Computed values

We ran DFT (PBEsol) on LiTaIrAl (F-43m) (remark: without LO-TO splitting) and found that its top zone-centre optical mode is 457 1/cm.
We ran r2SCAN meta-GGA on cubic TiV₂Mo (Fm3̄m, No. 225) (remark: doubtful) and found that its bulk resistivity at room temperature is 42.2 μΩ·cm.
We ran DFT-LDA on monoclinic SrGe₂Br₅Cl (Cm, No. 8) (remark: doubtful: it includes the strain energy of another functional's geometry) and found that its ΔEf is -1.37 eV atom⁻¹.
We ran DFT (PBEsol) on rhombohedral TlPF₆ (R3̄m, No. 166) ((0001) plane strained biaxially by +0.8%) and found that its strain-induced change in total energy is 0.176 meV/atom and its half-trace of the in-plane stress tensor (compression negative) is 0.228 GPa.
When hexagonal TiNb₄AlC₂ (P6̄m2, No. 187) is calculated with HSE06 hybrid DFT, the computed band gap is 0.00 eV.
When tetragonal Mg₂CuGaSe₄ (I4̄2m, No. 121) (ε_[110] = +1.6%, uniaxial) is calculated with r2SCAN meta-GGA, the mean lateral strain ε_lat is -0.486 %.
We ran r2SCAN meta-GGA on orthorhombic Hf₄C₃O (Cmmm, No. 65) and found that its electron-phonon coupling parameter is 0.394 and its mean free path le of conduction electrons at room temperature is 10.10 nm.
When orthorhombic FrCsPtH₂ (Cmcm, No. 63) is calculated with r2SCAN meta-GGA, the highest zone-center phonon frequency of the computed cell is 1978 1/cm and the enthalpy of mixing ΔH_mix from the I4/mmm end members Fr₂PtH₂ and Cs₂PtH₂ is 0.565 meV/atom.
When InAl3N3As (R3m) (+0.75% biaxial strain in the (0001) plane) is calculated with HSE12s+SOC, the computed band gap is 0.00 eV.
We ran DFT-LDA on BaMgSbF (P4/nmm) and found that its atomic volume is 24.3 Å³/atom.
When orthorhombic FrNiH (Cmcm, No. 63) (at the lattice parameters of FrPdH) is calculated with DFT (PBEsol), the N(E) within ~0.2 eV of EF is 0.582 states/eV per atom.
When tetragonal NiAgPb₄ (P4/mmm, No. 123) is calculated with r²SCAN+rVV10, the atomic volume is 25.3 Å³/atom.
When trigonal InPCl₆ (P312, No. 149) is calculated with PET-MAD-S 1.6+D3(BJ) (machine-learned potential), the lowest q = 0 optical phonon frequency ν_opt (minus sign if imaginary) is -51.92 1/cm.
When orthorhombic Ba₃SrCa₄Sb₄ (Amm2, No. 38) is calculated with DFT (PBEsol), the aggregate shear-wave velocity VS is 2.216 km/s and the Debye characteristic temperature from elastic data is 222.4 K.
We ran DFT (PBEsol) on rhombohedral Pd₂Zn₃ (R3̄m, No. 166) and found that its N(E) within ~0.2 eV of EF is 0.196 states/eV per atom, its GH is 41.55 GPa, its VRH-averaged elastic modulus E is 113.8 GPa, its stiffness matrix element C11 is 256.3 GPa, its stiffness matrix element C12 is 112.9 GPa and its stiffness matrix element C13 is 87.97 GPa.
When GaAlN2 (C2/m) is calculated with PET-OMAD-S (machine-learned potential), the ΔEf is -0.88 eV atom⁻¹.